When SnSiP₃ [Pnma, No. 62] is calculated with r2SCAN meta-GGA, the ħω_p (intraband, unscreened) is 3.09 eV, the lowest bare plasma energy over all polarisations is 2.60 eV, the lowest volume plasmon energy Ep is 17.66 eV, the opaque-surface solar absorptance α_sol is 57 %, the fraction of daylight transmitted by a 10-nm-thick film is 32 % and the hyperbolic window width is 0.00 eV. When ZrGeTe3Se [Cmc21] is calculated with r²SCAN+rVV10, the mdh* is 0.82 m₀, the effective density of states for holes at room temperature is 1.9e+19 cm^-3 and the energy offset between the first and second valence bands is 0.09 eV. We ran r²SCAN+rVV10 shifted to the HSE06 gap on C13H20BrNO4 [P-1] and found that its threshold energy for direct absorption of 1 per micrometer is 4.96 eV, its calculated absorption threshold measured from the band-gap energy is 0.16 eV, its threshold energy for direct absorption of 10 per micrometer is 5.14 eV, its direct optical absorption coefficient α at λ = 589 nm is 0.00 per μm and its ideal solar cell efficiency for a 0.5 μm thick absorber with direct absorption only is 0.0 %. We ran r2SCAN meta-GGA on CdCu₂GeTe₂S₂ [C2, No. 5] and found that its bulk elastic modulus is 62 GPa. When SnTl₂F₆ [P-3m1, No. 164] is calculated with r²SCAN shifted to the HSE06 gap, the threshold energy for direct absorption of 1 per micrometer is 5.55 eV, the calculated absorption threshold measured from the band-gap energy is 0.06 eV, the threshold energy for direct absorption of 10 per micrometer is 5.75 eV, the direct optical absorption coefficient α at λ = 589 nm is 0.00 per μm and the ideal solar cell efficiency for a 0.5 μm thick absorber with direct absorption only is 0.0 %. When SrAlSi [P-6m2] is calculated with r2SCAN meta-GGA, the Sr 4d PDOS at EF (states/eV/Sr atom) is 0.60, the Al 3p PDOS at EF (states/eV/Al atom) is 0.27 and the Si 3p PDOS at EF (states/eV/Si atom) is 0.16. We ran r²SCAN+rVV10 shifted to the HSE06 gap on KAs4O6Cl [P6/mmm] and found that its threshold energy for direct absorption of 1 per micrometer is 4.95 eV, its calculated absorption threshold measured from the band-gap energy is 0.28 eV, its threshold energy for direct absorption of 10 per micrometer is 5.01 eV, its direct optical absorption coefficient α at λ = 589 nm is 0.00 per μm and its ideal solar cell efficiency for a 0.5 μm thick absorber with direct absorption only is 0.0 %. We ran r²SCAN+rVV10 on (C6H10N2)Cl2 [P-1] and found that its me* (DOS) is 4.6 m₀, its effective DOS Nc (T = 300 K) is 2.5e+20 cm^-3, its gap to the next-higher conduction band is 0.17 eV, its hole effective mass mp* is 2.1 m₀, its mdh* is 3.0 m₀ and its effective density of states for holes at room temperature is 1.3e+20 cm^-3. We ran HSE06 hybrid DFT on C10H12Br2O2 [P-1] and found that its calculated energy gap is 3.26 eV. When FePt2 [I41/amd] is calculated with r2SCAN meta-GGA, the m(Fe) is 3.41 μ_B. We ran r²SCAN+U on NiPtTeO6 [P42nm] and found that its Vzz at the Ni nucleus is -0.89 ×10²¹ V/m², its η of the EFG at Ni is 0.20, its abs(CQ) for Ni is 3.50 MHz, its highest ν_NQR(Ni) is 1.76 MHz, its Vzz at the Te nucleus is -2.62 ×10²¹ V/m² and its η of the EFG at Te is 0.84. When Os₂HoK₃O₉ [P-3m1, No. 164] is calculated with r2SCAN meta-GGA, the Os spin moment magnitude (with SOC, without 4f moments) is 0.30 μ_B. We ran r2SCAN meta-GGA on IrRhFe [P3m1, No. 156] and found that its shortest Fe–Rh distance is 2.59 angstrom and its shortest Fe–Ir distance is 2.60 angstrom. When ZnBa₃Te₂O₉ [P-3m1, No. 164] is calculated with r2SCAN meta-GGA (remark: metallic, and in good metals electrons carry most of the heat), the ratio of bulk to shear moduli (K/G) is 2.23, the longitudinal sound velocity vL is 5.51 km s⁻¹, the transverse wave speed cT is 2.92 km s⁻¹, the mean sound speed is 3.26 km s⁻¹, the Debye temperature is 399 K and the κph,min is 1.1 W/m·K. We ran r2SCAN meta-GGA on Cu4AgAu7 [P-1] and found that its E_f is -0.02 eV atom⁻¹. We ran r2SCAN meta-GGA on NiMn₃ [P6₃/mmc, No. 194] and found that its mean atomic volume is 13.0 A^3/atom.